First-principles data

crystal, system, theory, remark, "binding energy of the Cu 2p3/2 photoemission line (zero at the Fermi level, calibrated using one measured line) [eV]", Cu 2p3/2 chemical shift referenced to the substrate's own Cu 2p3/2 line [eV]
Cu(111) (clean surface), "surface Cu atom (bonded to 9 Cu, and to F of the adsorbate; level with the adsorbate-free surface's top heavy atom; one of 6 alike) beside reacted SF6 (split into F3S (with no bond to the surface) and 3 × F (on Cu)), coverage 1.14 per nm²", RPBE ΔSCF on r2SCAN+rVV10 geometries, "its lab check passed, but had no case like this; other products may be lower", 932.41, -0.40